With r²SCAN, we obtain for an isolated Te impurity in Fe₃Ir₄ [I4/mmm] an enthalpy of solution of Te of 1.18 eV, a ΔH_sol(Te) at saturation of 1.68 eV and a ΔV_rel(Te) of 7.7 Å^3.